Simulation summary

With HSE06 hybrid DFT, we obtain for a neutral Ti-on-Si antisite in TiSiO4 (F-43m) (24-atom cell) a calculated maximum bandgap in the neighbourhood of the Fermi energy of 5.635 eV and a calculated HOMO-LUMO gap of 5.635 eV.
With r2SCAN meta-GGA, we obtain for a sulfur-on-chlorine substitution (SCl) (site 1 of 2) in Cs4AuHCl2 (P2/m, no. 10) (1 in every 8 substituted) a calculated maximum bandgap in the neighbourhood of the Fermi energy of 2.471 eV and a calculated HOMO-LUMO gap of 0.165 eV.
With HSE06 hybrid DFT, we obtain for 8H-carborundum a calculated maximum bandgap in the neighbourhood of the Fermi energy of 2.752 eV and a calculated HOMO-LUMO gap of 2.752 eV. When it is measured, the band gap is 2.86 eV (8H, indirect, exciton gap).
With DD-RSH-CAM, we obtain for a sulfur-on-oxygen substitution (SO) (4-fold site) in lakargiite (calcium zirconium trioxide) (1 in every 24 substituted) a calculated maximum bandgap in the neighbourhood of the Fermi energy of 5.761 eV and a calculated HOMO-LUMO gap of 5.761 eV.
Calculations on Sb substituting for W in CaWO4 (C2/c) (1 in 4) with HSE06 hybrid DFT yield a calculated maximum bandgap in the neighbourhood of the Fermi energy of 4.705 eV, a calculated HOMO-LUMO gap of 0.097 eV, a total spin magnetic moment of the cell of 1 Bohr magnetons and a largest single-site spin moment (m_max) of 0.294 Bohr magnetons.
With HSE06 hybrid DFT, we obtain for a hafnium-on-titanium substitution (HfTi) in geikielite (magnesium titanium trioxide) (25% Hf-doped) a calculated maximum bandgap in the neighbourhood of the Fermi energy of 5.331 eV and a calculated HOMO-LUMO gap of 5.331 eV. Experiment gives undoped MgTiO3 (geikielite, R-3) a band gap of 3.7 eV.
Calculations on an arsenic-on-selenium substitution (AsSe) (site 2 of 3) in ordered BaSe1.5S0.5 (P1, no. 1) (1 in every 18 substituted) with DD-PBE0 yield a calculated maximum bandgap in the neighbourhood of the Fermi energy of 1.362 eV, a calculated HOMO-LUMO gap of 1.362 eV, a total spin magnetic moment of the cell of 1 Bohr magnetons and a largest single-site spin moment (m_max) of 0.295 Bohr magnetons.
Calculations on neutral antisite nitrogen on the carbon sublattice (NC) in NaHCN2 (Pbcm, no. 57) (40-atom host supercell) with HSE06 hybrid DFT yield a calculated maximum bandgap in the neighbourhood of the Fermi energy of 2.873 eV, a calculated HOMO-LUMO gap of 2.873 eV, a total spin magnetic moment of the cell of 1 Bohr magnetons and a largest single-site spin moment (m_max) of 0.271 Bohr magnetons.